Simulation summary

[optB88-vdW//r2SCAN+rVV10] Mo(110) (clean surface), reaction Mo(CO)6 → Mo(CO)6* (between the inhibitors) at a full inhibitor layer of (dimethylamino)trimethylsilane (bound by SiMe3(NMe2) → SiC5H14N* + ½ H2; 2.0 per nm²), 1.54 nm² cell (remark: not checked against measurements; other bonds change too; the inhibitors move aside, over an unknown barrier): reaction energy (from the separated reactants to the adsorbed products) = -2.92 eV